Simulation summary

[PBEsol] Ti2TaMoAl8 (Pm): atomic volume = 15.5 Å³/atom
[PBEsol] Na3Ag2AuC6 (C2/m): atomic volume = 18.1 Å³/atom
[PBEsol] W₅RuIr₄ (P4/mmm): atomic volume = 14.7 Å³/atom
[r2SCAN] Y₃AuZn₂Ga₃ (P6̄2m): atomic volume = 20.0 Å³/atom
[r2SCAN] Ba₃PdPt₂Mn₃Ga₃ (Cm): atomic volume = 24.9 Å³/atom
[MS-B86bl] langasite-type Sr₃Al₃Si₂NbO₁₄: atomic volume = 13.2 Å³/atom
[r2SCAN+rVV10] NbFeS₅ (P2₁/m) (remark: doubtful): atomic volume = 18.5 Å³/atom
[PBEsol] In₂AlP₂As (P1): atomic volume = 24.4 Å³/atom
[PBEsol] CmO (Fm3̄m) (remark: not the ground state): atomic volume = 14.6 Å³/atom
[HISS] Ag₃Hg₂In₃Se₈ (P4̄): atomic volume = 28.1 Å³/atom
[PBEsol] Hf3ZrO8 (P-42m): atomic volume = 10.9 Å³/atom
[PBEsol] PbGe₃Si₄C₄Sn₄ (C2) (remark: doubtful: it relaxed to a cell whose proportions differ from the given one's by over 8%): atomic volume = 18.5 Å³/atom
[PBEsol] SrCaNi₄F₁₂ (C2/m): atomic volume = 13.1 Å³/atom
[SevenNet-l3i5 (machine-learned potential)] Ba₃Rh (Cmcm): atomic volume = 44.1 Å³/atom
[r2SCAN] Ca3SbBr3 (Pm-3m): atomic volume = 32.6 Å³/atom
[r2SCAN] SrMgLaIn (F4̄3m): atomic volume = 32.6 Å³/atom